Simulation summary

A (11-20)-oriented surface of LiGaGe2Si5As2 in P3m1, No. 156 was studied in r2SCAN+rVV10, where its E_surf equals 1.4 J m⁻².
Within r2SCAN, the (10-11) surface of MoRuB4 in P-6m2 is found to have an E_surf of 2.9 J m⁻².
A (2 3 0)-oriented surface of MgGa2SiAs4 in Pmn21, No. 31 was studied in r2SCAN+rVV10, where its E_surf equals 0.8 J m⁻².
Within r2SCAN, a (0001)-oriented surface of Sr3Ca2YAlSn5O18 in P3, No. 143 is found to have an E_surf of 0.8 J m⁻².
A (11-20)-oriented surface of SrSi4O9 in P-6c2, No. 188 was studied in r2SCAN, where its E_surf equals 1.6 J m⁻².
Within r2SCAN+rVV10, a (0 0 1)-oriented surface of Zn2SnSiAs4 in I-42m, No. 121 (remark: may be polar) is found to have an E_surf of 1.4 J m⁻².
Within r2SCAN+rVV10, a (0 1 0)-oriented surface of NdMgSb2 in Pbcm, No. 57 is found to have an E_surf of 0.8 J m⁻².
A (1 1 2)-oriented surface of TiWRu4ZnSn in P4/mmm, No. 123 was studied in r2SCAN, where its E_surf equals 2.3 J m⁻².
A (11-20)-oriented surface of CdAlGe3Si3AsS in R3m, No. 160 was studied in r2SCAN, where its E_surf equals 1.1 J m⁻².
A (1 0 0)-oriented surface of MnRh2O4 in Fd-3m, No. 227 was studied in r2SCAN+U, where its E_surf equals 1.6 J m⁻².
A (1 0 0)-oriented surface of Zr5Zn4 in I4/mmm, No. 139 was studied in r2SCAN, where its E_surf equals 1.9 J m⁻².
Within r2SCAN, a (1 1 0)-oriented surface of VFe3 in Fm-3m, No. 225 is found to have an E_surf of 2.5 J m⁻².
A (1 0 0)-oriented surface of pyrite-type PtN2 was studied in r2SCAN, where its E_surf equals 2.4 J m⁻².
Within r2SCAN, a (1 0 0)-oriented surface of Cu2ZnSiSe2S2 in C2, No. 5 (remark: may be polar) is found to have an E_surf of 1.1 J m⁻².
Within r2SCAN, a (1 0 -2)-oriented surface of La4TiV4O15 in C2/c, No. 15 is found to have an E_surf of 1.2 J m⁻².
A (1 0 2)-oriented surface of TiVC2 in Pmmn, No. 59 was studied in PBEsol, where its E_surf equals 1.6 J m⁻².